At the transition-state theory on rev-vdW-DF2//r²SCAN+rVV10 level, the reaction Ru(EtCp)(dmpd) → Ru(dmpd)* + EtCp* (Ru(EtCp)(dmpd) = (2,4-dimethylpentadienyl)(ethylcyclopentadienyl)ruthenium) at a full inhibitor layer of butanethiol (bound by BuSH → C4H9S* + ½ H2; 6.1 per nm²) on clean copper (111) surface (1.48 nm² supercell, gas pressure 10 Pa) (remark: not checked against measurements; a surface atom is drawn up, over an unknown barrier; from a constrained structure, not a true saddle; its electronic state is in doubt; with estimated vibrations) shows a base-10 logarithm of the unimolecular rate constant from the adsorbed state in s⁻¹ at 250 °C of -25.7.

According to transition-state theory on rev-vdW-DF2//r²SCAN+rVV10, the reaction O-H* + HfCp(OMe)3 → O-Hf(C5H5)(OMe)2* + MeOH (HfCp(OMe)3 = (cyclopentadienyl)trimethoxohafnium) at a full inhibitor layer of butanethiol (bound by BuSH + OH* → C4H9S* + H2O; 3.3 per nm²) on non-crystalline HfO₂ with 6.7 surface OH groups per square nanometer (1.19 nm² supercell, gas pressure 10 Pa) (remark: not checked against measurements; a surface atom is drawn up, over an unknown barrier; an unconfirmed saddle; one patch of a glass that a learned potential made; with estimated vibrations) has a base-10 logarithm of the unimolecular rate constant from the adsorbed state in s⁻¹ at 250 °C of -2.0.

At the transition-state theory on rev-vdW-DF2//r²SCAN+rVV10 level, the reaction MoO2Cl2 → MoO2Cl* + Cl* at a full inhibitor layer of pyridine (bound by pyridine → C5H4N* + ½ H2; 4.5 per nm²) on clean TiN(100) (1.78 nm² supercell, gas pressure 10 Pa) (remark: not checked against measurements; from a constrained structure, not a true saddle; the adsorbed precursor is ionized, so this holds only at about one per cell; the top may be a constrained point on the way into the layer; with estimated vibrations) shows a base-10 logarithm of the unimolecular rate constant from the adsorbed state in s⁻¹ at 400 °C of 4.9 and a log10 of the gross forward rate per site in s⁻¹ at 400 °C, not corrected for the reverse reaction of -1.6.

According to transition-state theory on optB88-vdW//r²SCAN+rVV10, the reaction C2F3O* + H2 → C2HF3O + H* at a full inhibitor layer of CF3COOH (bound by CF3COOH → C2OF3* + O* + ½ H2; 3.4 per nm²) on clean tungsten (110) surface (1.48 nm² supercell, gas pressure 10 Pa) (remark: r2SCAN+rVV10 missed its lab check on layers' densities and losses) has a base-10 logarithm of the unimolecular rate constant from the adsorbed state in s⁻¹ at 250 °C of 12.8, a lg(k_rev/s⁻¹), T = 250 °C of 10.3, an Arrhenius-form activation energy for release of the gaseous product from the surface at 250 °C of 1.93 eV, a base-10 logarithm of the product desorption rate constant in s⁻¹ at 250 °C of 0.3 and a log10 of the reaction probability per impingement at T = 250 °C of -13.6.

According to transition-state theory on optB88-vdW//r²SCAN+rVV10, the reaction Si-H* + Ru(PhEt)(Et-chd) → Si-Ru(PhEt)(Et-chd·H)* (Ru(PhEt)(Et-chd) = (1-ethyl-1,4-cyclohexadiene)(ethylbenzene)ruthenium) on Si-H-terminated α-cristobalite SiO₂(101) (4.9 groups/nm²) (1.63 nm² supercell, gas pressure 10 Pa) (remark: r2SCAN+rVV10 missed its lab check on sticking probabilities; a lower path may exist; with estimated vibrations) has a base-10 logarithm of the unimolecular rate constant from the adsorbed state in s⁻¹ at 250 °C of -1.9.

According to transition-state theory on rev-vdW-DF2//r²SCAN+rVV10, the reaction [C5H14NSi]* + Ru(acac)3 → acac* + [C5H14NSi]Ru(acac)2* (Ru(acac)3 = tris(acetylacetonato)ruthenium) at a full inhibitor layer of (dimethylamino)trimethylsilane (bound by SiMe3(NMe2) → SiC5H14N* + ½ H2; 1.9 per nm²) on clean ruthenium (0001) surface (1.57 nm² supercell, gas pressure 10 Pa) (remark: not checked against measurements; from a constrained structure, not a true saddle; with estimated vibrations) has a base-10 logarithm of the unimolecular rate constant from the adsorbed state in s⁻¹ at 250 °C of -27.9.